Relaxed structures from a DFT study of Re on Si's site at the Frank partial of interstitial type in Si (Fd-3m)

They can include metastable forms and reference structures, such as a clean host or a free molecule. Learned potentials proposed many of the starting structures, and made any amorphous part.

The defect in the dipole's cell (ReSi623, charge -1), relaxed in r2SCAN:
624
Lattice="20.0514 -20.3168 -0.0005 20.2121 20.3168 -0.0013 0 0 15.3992" pbc="T T T"
Si 25.354 -12.393 0.017
Si 25.372 -10.049 0.049
Si 18.647 -9.762 0.019
Si 14.115 -9.164 0.009
Si 20.895 -9.013 0.035
Si 14.134 -6.772 0.043
Si 25.572 6.78 0.035
Si 18.799 9.02 0.033
Si 25.586 9.173 0
Si 21.048 9.77 0.014
Si 14.333 12.397 0.016
Si 27.655 -9.519 0.088
Si 27.654 -7.138 0.095
Si 20.922 -6.662 0.068
Si 29.916 -6.557 0.101
Si 23.199 -5.974 0.081
Si 16.37 -5.897 0.063
Si 29.937 -4.163 0.121
Si 23.245 -3.601 0.112
Si 16.385 -3.517 0.11
Si 25.527 -2.89 0.121
Si 11.799 -2.811 0.118
Si 18.665 -2.738 0.114
Si 21.045 2.749 0.109
Si 27.908 2.793 0.095
Si 23.326 3.526 0.096
Si 16.454 3.602 0.127
Si 23.336 5.907 0.055
Si 16.497 5.978 0.089
Si 9.776 6.562 0.123
Si 18.777 6.668 0.068
Si 12.04 7.144 0.107
Si 12.037 9.526 0.088
Si 14.322 10.054 0.051
Si 25.435 -0.475 0.166
Si 18.715 -0.365 0.175
Si 20.992 0.376 0.166
Si 14.166 2.895 0.157
Si 9.755 4.165 0.171
Si 27.652 0.294 0.259
Si 14.174 0.473 0.27
Si 11.912 -0.294 0.423
Si 8.295 -1.338 1.477
Si 6.006 -1.136 1.606
Si 33.625 -1.032 1.723
Si 5.94 1.125 1.662
Si 33.125 1.218 1.684
Re 30.744 1.351 1.651
Si 3.828 1.955 1.75
Si 22.077 18.35 1.744
Si 19.715 -19.146 1.768
Si 6.384 -4.769 1.844
Si 8.501 -3.634 1.842
Si 35.746 -1.893 1.785
Si 37.774 1.974 1.758
Si 22.124 16.008 1.841
Si 19.93 19.16 1.768
Si 24.113 -16.063 1.875
Si 17.555 -15.999 1.855
Si 19.749 -15.203 1.867
Si 26.439 -13.252 1.94
Si 13.104 -13.15 1.885
Si 19.754 -12.87 1.904
Si 15.28 -12.202 1.901
Si 21.99 -12.138 1.92
Si 15.285 -9.853 1.931
Si 10.813 -9.573 1.897
Si 17.51 -9.006 1.948
Si 10.859 -7.194 1.89
Si 33.322 -4.741 1.893
Si 35.602 -4.21 1.877
Si 31.347 3.654 1.875
Si 6.358 4.739 1.898
Si 33.374 4.866 1.867
Si 28.852 7.197 1.899
Si 22.198 9.029 1.94
Si 28.898 9.58 1.893
Si 24.427 9.886 1.921
Si 17.702 12.156 1.918
Si 24.431 12.244 1.887
Si 19.936 12.887 1.898
Si 26.615 13.221 1.868
Si 13.248 13.253 1.941
Si 19.928 15.219 1.86
Si 28.739 -10.439 2.016
Si 22.019 -9.8 1.956
Si 24.297 -9.165 1.975
Si 30.995 -7.49 2.015
Si 24.331 -6.795 2.001
Si 17.526 -6.647 1.984
Si 26.617 -6.158 2.017
Si 12.979 -6.029 1.971
Si 19.788 -5.876 1.997
Si 26.693 -3.732 2.034
Si 12.968 -3.592 2.033
Si 19.823 -3.513 2.033
Si 28.982 -3.02 2.032
Si 22.112 -2.784 2.042
Si 15.23 -2.734 2.042
Si 24.492 2.742 2.023
Si 19.891 3.528 2.031
Si 26.757 3.598 2.011
Si 19.921 5.892 1.995
Si 26.73 6.036 1.961
Si 13.107 6.208 2.036
Si 22.184 6.666 1.976
Si 15.389 6.825 2.011
Si 8.692 7.498 2.032
Si 15.41 9.188 1.977
Si 17.685 9.82 1.955
Si 10.953 10.447 2.015
Si 28.991 -0.481 2.074
Si 22.145 -0.408 2.098
Si 24.42 0.343 2.125
Si 17.574 0.422 2.108
Si 17.601 2.798 2.054
Si 10.79 3.157 2.131
Si 13.07 3.801 2.073
Si 15.306 -0.339 2.167
Si 10.871 0.72 2.424
Si 8.819 -0.065 3.339
Si 34.531 1.92 3.478
Si 5.027 -1.927 3.552
Si 31.16 0.217 3.551
Si 36.713 1.185 3.648
Si 7.141 1.596 3.582
Si 20.735 -18.344 3.694
Si 32.567 -1.653 3.707
Si 2.871 -1.159 3.659
Si 36.821 -1.128 3.683
Si 2.824 1.155 3.674
Si 18.908 18.363 3.692
Si 20.827 -16.001 3.786
Si 23.044 -15.263 3.802
Si 16.47 -15.23 3.79
Si 16.432 -12.905 3.821
Si 23.077 -12.948 3.842
Si 18.644 -12.096 3.833
Si 11.955 -10.225 3.828
Si 9.707 -6.54 3.805
Si 5.178 -4.217 3.759
Si 9.725 -4.15 3.79
Si 32.253 -3.926 3.841
Si 7.441 3.881 3.82
Si 30.015 4.146 3.773
Si 34.524 4.213 3.782
Si 29.999 6.545 3.816
Si 32.124 7.73 3.811
Si 25.585 9.175 3.848
Si 27.746 10.243 3.816
Si 21.049 12.112 3.825
Si 27.786 12.609 3.796
Si 23.263 12.919 3.809
Si 16.611 12.966 3.837
Si 23.222 15.241 3.77
Si 16.632 15.283 3.793
Si 18.849 16.019 3.78
Si 25.357 -12.389 3.865
Si 25.376 -10.044 3.897
Si 18.655 -9.754 3.869
Si 27.659 -9.511 3.935
Si 14.118 -9.158 3.859
Si 20.904 -9.003 3.884
Si 27.657 -7.126 3.94
Si 14.136 -6.767 3.894
Si 20.935 -6.651 3.916
Si 29.914 -6.529 3.941
Si 23.216 -5.96 3.929
Si 16.372 -5.895 3.913
Si 27.948 2.825 3.935
Si 23.331 3.526 3.94
Si 23.337 5.907 3.903
Si 16.497 5.979 3.938
Si 18.777 6.669 3.917
Si 25.572 6.781 3.881
Si 18.799 9.021 3.882
Si 12.036 9.527 3.937
Si 21.048 9.77 3.862
Si 14.322 10.054 3.9
Si 14.335 12.396 3.866
Si 29.932 -4.117 3.951
Si 23.273 -3.583 3.958
Si 16.387 -3.515 3.96
Si 25.57 -2.876 3.97
Si 11.798 -2.811 3.968
Si 18.667 -2.736 3.963
Si 25.634 -0.461 4.046
Si 18.719 -0.365 4.023
Si 20.998 0.377 4.012
Si 21.049 2.749 3.957
Si 14.166 2.895 4.007
Si 16.454 3.603 3.976
Si 9.754 4.165 4.021
Si 9.775 6.562 3.972
Si 12.039 7.144 3.957
Si 27.948 0.312 4.106
Si 14.173 0.473 4.12
Si 11.91 -0.294 4.273
Si 8.292 -1.337 5.327
Si 6.004 -1.136 5.455
Si 5.937 1.125 5.512
Si 33.787 1.165 5.509
Si 31.519 1.433 5.538
Si 19.702 -19.143 5.607
Si 35.879 -1.95 5.63
Si 33.784 -1.104 5.594
Si 3.826 1.955 5.6
Si 37.758 1.98 5.587
Si 22.073 18.352 5.592
Si 19.923 19.161 5.615
Si 24.113 -16.062 5.724
Si 17.563 -15.994 5.707
Si 19.756 -15.204 5.718
Si 13.095 -13.185 5.731
Si 15.274 -12.217 5.75
Si 10.856 -7.189 5.742
Si 6.383 -4.769 5.693
Si 35.633 -4.247 5.729
Si 8.5 -3.633 5.692
Si 31.221 3.713 5.718
Si 6.358 4.74 5.748
Si 33.338 4.813 5.709
Si 28.848 7.211 5.744
Si 28.892 9.591 5.743
Si 24.431 12.244 5.737
Si 19.937 12.886 5.747
Si 26.615 13.221 5.717
Si 19.929 15.218 5.707
Si 22.124 16.009 5.689
Si 26.44 -13.25 5.789
Si 19.755 -12.871 5.754
Si 21.989 -12.142 5.77
Si 15.281 -9.862 5.78
Si 22.015 -9.805 5.806
Si 10.81 -9.567 5.75
Si 24.29 -9.176 5.824
Si 17.509 -9.01 5.797
Si 17.527 -6.648 5.832
Si 12.978 -6.027 5.822
Si 19.791 -5.875 5.844
Si 33.343 -4.751 5.765
Si 26.757 3.605 5.85
Si 19.921 5.892 5.844
Si 26.73 6.043 5.81
Si 22.185 6.666 5.824
Si 22.198 9.029 5.789
Si 15.41 9.188 5.827
Si 17.685 9.822 5.803
Si 24.427 9.886 5.77
Si 17.702 12.159 5.765
Si 13.256 13.246 5.796
Si 28.74 -10.435 5.865
Si 30.997 -7.478 5.858
Si 24.317 -6.811 5.853
Si 26.598 -6.192 5.872
Si 26.647 -3.782 5.896
Si 12.967 -3.591 5.883
Si 19.829 -3.511 5.879
Si 28.928 -3.136 5.938
Si 22.123 -2.781 5.885
Si 15.229 -2.734 5.891
Si 22.172 -0.405 5.925
Si 24.46 0.35 5.948
Si 24.495 2.749 5.868
Si 17.602 2.798 5.902
Si 19.892 3.528 5.878
Si 13.069 3.8 5.922
Si 13.107 6.208 5.885
Si 15.389 6.825 5.86
Si 8.693 7.5 5.881
Si 10.953 10.455 5.86
Si 15.306 -0.339 6.016
Si 17.575 0.422 5.955
Si 10.789 3.157 5.98
Si 28.886 -0.692 6.199
Si 10.866 0.719 6.274
Si 8.812 -0.064 7.19
Si 30.886 0.057 7.266
Si 5.025 -1.927 7.403
Si 7.132 1.596 7.435
Si 20.724 -18.344 7.543
Si 32.566 -1.592 7.491
Si 2.868 -1.159 7.509
Si 2.815 1.155 7.522
Si 36.831 1.176 7.548
Si 34.69 1.955 7.475
Si 20.828 -16.002 7.638
Si 16.474 -15.22 7.638
Si 5.178 -4.218 7.61
Si 9.723 -4.147 7.641
Si 36.855 -1.139 7.558
Si 29.971 4.184 7.65
Si 34.52 4.244 7.633
Si 27.784 12.612 7.649
Si 23.222 15.242 7.619
Si 18.861 16.011 7.635
Si 18.935 18.354 7.558
Si 23.045 -15.265 7.654
Si 23.077 -12.95 7.692
Si 16.435 -12.899 7.672
Si 25.356 -12.391 7.715
Si 18.647 -12.095 7.684
Si 11.957 -10.227 7.676
Si 25.374 -10.047 7.748
Si 18.653 -9.754 7.719
Si 14.118 -9.16 7.708
Si 20.901 -9.006 7.734
Si 14.136 -6.769 7.742
Si 9.706 -6.538 7.657
Si 32.258 -3.879 7.676
Si 7.439 3.88 7.67
Si 29.989 6.569 7.669
Si 25.572 6.783 7.732
Si 32.126 7.726 7.658
Si 18.8 9.021 7.731
Si 25.584 9.176 7.699
Si 21.049 9.77 7.711
Si 27.744 10.246 7.67
Si 21.05 12.112 7.675
Si 14.338 12.391 7.721
Si 23.263 12.919 7.658
Si 16.616 12.957 7.693
Si 16.646 15.27 7.658
Si 27.658 -9.517 7.787
Si 27.658 -7.134 7.795
Si 20.928 -6.655 7.767
Si 29.922 -6.553 7.803
Si 23.208 -5.966 7.781
Si 16.372 -5.896 7.761
Si 29.942 -4.157 7.837
Si 23.257 -3.59 7.811
Si 16.388 -3.515 7.807
Si 25.545 -2.882 7.829
Si 11.797 -2.811 7.818
Si 18.669 -2.736 7.808
Si 21.011 0.377 7.847
Si 21.049 2.75 7.804
Si 27.908 2.829 7.795
Si 23.331 3.526 7.789
Si 16.454 3.603 7.824
Si 23.337 5.909 7.752
Si 16.497 5.978 7.787
Si 9.774 6.562 7.821
Si 18.777 6.67 7.765
Si 12.039 7.144 7.805
Si 12.036 9.528 7.784
Si 14.323 10.05 7.752
Si 25.544 -0.459 7.925
Si 18.727 -0.364 7.863
Si 14.165 2.895 7.855
Si 9.753 4.164 7.87
Si 14.17 0.473 7.966
Si 11.908 -0.294 8.121
Si 27.809 0.305 8.054
Si 8.287 -1.337 9.178
Si 31.378 1.341 9.24
Si 5.998 -1.136 9.308
Si 33.738 -1.11 9.427
Si 5.925 1.125 9.366
Si 33.667 1.152 9.353
Si 19.739 -19.146 9.486
Si 6.382 -4.77 9.546
Si 8.499 -3.632 9.543
Si 35.846 -1.944 9.478
Si 3.809 1.952 9.457
Si 37.808 1.983 9.49
Si 31.191 3.647 9.546
Si 22.129 16.007 9.542
Si 22.085 18.35 9.45
Si 19.94 19.16 9.48
Si 24.112 -16.066 9.576
Si 17.561 -15.991 9.559
Si 19.755 -15.203 9.569
Si 26.438 -13.253 9.64
Si 13.08 -13.205 9.581
Si 19.754 -12.872 9.606
Si 15.263 -12.23 9.599
Si 21.988 -12.144 9.621
Si 15.273 -9.872 9.631
Si 10.811 -9.572 9.599
Si 17.502 -9.017 9.647
Si 10.856 -7.193 9.591
Si 33.331 -4.737 9.604
Si 35.625 -4.245 9.578
Si 6.357 4.737 9.598
Si 33.308 4.785 9.562
Si 28.843 7.214 9.604
Si 22.198 9.03 9.64
Si 28.889 9.591 9.598
Si 24.427 9.887 9.622
Si 17.706 12.153 9.62
Si 24.43 12.245 9.588
Si 19.94 12.883 9.599
Si 26.615 13.219 9.572
Si 13.253 13.254 9.642
Si 19.936 15.215 9.563
Si 28.739 -10.441 9.716
Si 22.011 -9.809 9.656
Si 24.286 -9.182 9.675
Si 31 -7.495 9.716
Si 24.309 -6.819 9.703
Si 17.52 -6.655 9.683
Si 26.589 -6.201 9.723
Si 12.978 -6.03 9.671
Si 19.783 -5.881 9.695
Si 26.629 -3.793 9.748
Si 12.968 -3.593 9.731
Si 19.817 -3.517 9.73
Si 22.105 -2.788 9.738
Si 15.23 -2.735 9.739
Si 24.478 2.746 9.724
Si 17.6 2.798 9.749
Si 19.889 3.529 9.726
Si 26.741 3.601 9.717
Si 19.92 5.894 9.693
Si 26.725 6.041 9.663
Si 13.107 6.208 9.734
Si 22.184 6.668 9.673
Si 15.39 6.822 9.71
Si 8.691 7.496 9.731
Si 15.412 9.184 9.678
Si 17.687 9.817 9.655
Si 10.955 10.443 9.713
Si 28.908 -3.153 9.793
Si 22.131 -0.41 9.786
Si 24.399 0.348 9.823
Si 17.572 0.422 9.794
Si 10.79 3.157 9.829
Si 13.069 3.8 9.771
Si 15.304 -0.339 9.859
Si 28.825 -0.716 10.071
Si 10.87 0.719 10.123
Si 8.817 -0.064 11.037
Si 30.838 0.066 11.098
Si 5.024 -1.927 11.259
Si 32.525 -1.586 11.335
Si 7.138 1.596 11.279
Si 34.603 1.932 11.323
Si 20.721 -18.346 11.429
Si 2.868 -1.159 11.37
Si 36.833 -1.14 11.405
Si 2.813 1.155 11.393
Si 36.765 1.174 11.393
Si 18.919 18.357 11.406
Si 20.826 -16.004 11.49
Si 23.043 -15.267 11.504
Si 16.461 -15.23 11.487
Si 23.074 -12.953 11.543
Si 16.426 -12.908 11.522
Si 18.639 -12.101 11.533
Si 11.955 -10.234 11.525
Si 9.707 -6.54 11.507
Si 5.178 -4.217 11.462
Si 9.725 -4.149 11.489
Si 32.245 -3.877 11.522
Si 7.44 3.881 11.519
Si 29.975 4.152 11.495
Si 34.505 4.228 11.48
Si 29.995 6.544 11.515
Si 32.122 7.719 11.509
Si 27.748 10.239 11.529
Si 21.05 12.111 11.529
Si 27.787 12.607 11.503
Si 23.262 12.919 11.511
Si 16.615 12.959 11.542
Si 23.221 15.242 11.474
Si 16.642 15.273 11.506
Si 18.857 16.014 11.483
Si 25.353 -12.395 11.566
Si 25.37 -10.052 11.598
Si 18.647 -9.76 11.569
Si 27.655 -9.523 11.636
Si 14.116 -9.164 11.559
Si 20.895 -9.012 11.584
Si 27.651 -7.143 11.646
Si 14.134 -6.772 11.592
Si 20.921 -6.661 11.617
Si 23.199 -5.974 11.631
Si 16.369 -5.899 11.612
Si 27.904 2.808 11.649
Si 23.32 3.531 11.642
Si 23.333 5.911 11.603
Si 16.498 5.977 11.638
Si 18.777 6.668 11.617
Si 25.57 6.783 11.586
Si 18.799 9.021 11.584
Si 25.584 9.175 11.551
Si 12.038 9.523 11.636
Si 21.049 9.769 11.564
Si 14.324 10.05 11.599
Si 14.338 12.392 11.565
Si 29.916 -6.563 11.652
Si 29.93 -4.17 11.687
Si 23.243 -3.598 11.661
Si 16.383 -3.518 11.658
Si 25.527 -2.892 11.68
Si 11.799 -2.811 11.667
Si 18.661 -2.739 11.66
Si 18.701 -0.366 11.712
Si 20.969 0.377 11.695
Si 21.039 2.75 11.655
Si 14.166 2.895 11.705
Si 16.455 3.602 11.675
Si 9.754 4.163 11.72
Si 9.775 6.56 11.672
Si 12.04 7.141 11.656
Si 25.511 -0.469 11.774
Si 14.176 0.473 11.817
Si 27.771 0.277 11.923
Si 11.913 -0.294 11.971
Si 8.296 -1.337 13.026
Si 31.301 1.3 13.128
Si 6.009 -1.136 13.157
Si 5.945 1.125 13.214
Si 33.603 1.156 13.236
Si 19.671 -19.144 13.347
Si 35.82 -1.936 13.326
Si 33.708 -1.108 13.273
Si 3.834 1.955 13.305
Si 22.065 18.353 13.304
Si 19.913 19.161 13.335
Si 24.114 -16.062 13.426
Si 17.55 -16.001 13.407
Si 19.746 -15.211 13.417
Si 13.078 -13.212 13.432
Si 15.259 -12.232 13.449
Si 10.811 -9.574 13.448
Si 10.857 -7.194 13.441
Si 6.384 -4.769 13.395
Si 33.333 -4.744 13.442
Si 35.622 -4.24 13.424
Si 8.502 -3.633 13.392
Si 37.715 1.971 13.361
Si 31.2 3.615 13.388
Si 6.358 4.739 13.448
Si 33.305 4.778 13.413
Si 24.432 12.243 13.438
Si 26.615 13.222 13.42
Si 19.927 15.218 13.415
Si 22.122 16.01 13.393
Si 26.439 -13.252 13.49
Si 19.746 -12.879 13.455
Si 21.98 -12.151 13.47
Si 15.273 -9.874 13.481
Si 22.005 -9.816 13.506
Si 24.278 -9.191 13.524
Si 17.5 -9.018 13.497
Si 17.519 -6.657 13.533
Si 12.978 -6.03 13.521
Si 19.78 -5.883 13.546
Si 19.92 5.892 13.545
Si 26.728 6.035 13.513
Si 22.183 6.666 13.527
Si 28.862 7.18 13.463
Si 22.198 9.029 13.491
Si 15.411 9.188 13.528
Si 28.9 9.57 13.453
Si 17.685 9.822 13.507
Si 24.427 9.885 13.473
Si 17.701 12.159 13.473
Si 19.936 12.886 13.45
Si 13.253 13.251 13.485
Si 28.739 -10.44 13.566
Si 31 -7.495 13.566
Si 24.299 -6.831 13.552
Si 26.575 -6.216 13.572
Si 26.611 -3.817 13.592
Si 12.968 -3.593 13.582
Si 19.814 -3.52 13.581
Si 28.877 -3.171 13.627
Si 22.1 -2.789 13.589
Si 15.229 -2.735 13.591
Si 22.091 -0.411 13.622
Si 24.335 0.351 13.642
Si 24.472 2.745 13.57
Si 17.6 2.797 13.603
Si 19.889 3.528 13.581
Si 26.743 3.602 13.563
Si 13.071 3.8 13.622
Si 13.108 6.207 13.585
Si 15.39 6.824 13.56
Si 8.692 7.497 13.582
Si 10.954 10.444 13.563
Si 15.306 -0.339 13.715
Si 17.574 0.421 13.656
Si 10.791 3.157 13.68
Si 28.817 -0.745 13.881
Si 10.874 0.719 13.973
Si 8.822 -0.066 14.889
Si 30.785 0.021 15.042
Si 5.029 -1.927 15.103
Si 7.146 1.596 15.132
Si 32.49 -1.611 15.176
Si 2.874 -1.158 15.211
Si 2.824 1.155 15.225
Si 20.734 -18.345 15.25
Si 20.825 -16.003 15.338
Si 16.456 -15.239 15.333
Si 5.178 -4.217 15.31
Si 9.725 -4.15 15.339
Si 36.792 -1.134 15.265
Si 36.653 1.177 15.28
Si 34.448 1.904 15.269
Si 34.503 4.213 15.327
Si 27.787 12.607 15.348
Si 23.221 15.242 15.321
Si 18.846 16.019 15.335
Si 18.887 18.364 15.263
Si 23.042 -15.264 15.353
Si 23.075 -12.95 15.392
Si 16.422 -12.913 15.37
Si 18.636 -12.104 15.382
Si 11.953 -10.237 15.373
Si 9.707 -6.541 15.355
Si 32.25 -3.896 15.355
Si 7.442 3.881 15.37
Si 30.023 4.074 15.366
Si 30.004 6.497 15.385
Si 32.118 7.713 15.36
Si 27.747 10.241 15.37
Si 21.049 12.112 15.377
Si 23.262 12.919 15.359
Si 16.608 12.97 15.395
Si 16.629 15.287 15.361
